First-principles data

orthorhombic Fe2B7 (Pbam, No. 55) / DFT (r2SCAN) / calculated band gap 0.00 eV
trigonal V4Ga2CN (P-3m1, No. 164) / DFT (r2SCAN) / calculated band gap 0.00 eV
CuBe2AlTe4 (I-42m) / hybrid DFT (HSE06) / calculated band gap 2.33 eV
trigonal Rb2SeS (P31m, No. 157) / hybrid DFT (HSE06) / calculated band gap 2.25 eV